Computed values

Calculations on MoMn3Te4 (P-43m, #215) with rSCAN (remark: doubtful) yield a computed energy gap of 0.0 eV.
With PBEsol, we obtain for Sc2SbSe (R-3m, #166) (ε_biax = -3.6% in the (11-20) plane) a mean density of states in a window of roughly ±0.2 eV centred on E_F of 0.474 states/eV per atom, a Fermi-surface average of v_F of 4.902 10⁵ m/s, an E_strained − E_unstrained of 29.37 meV atom⁻¹ and an average in-plane normal stress (+ tensile, − compressive) of -6.311 GPa.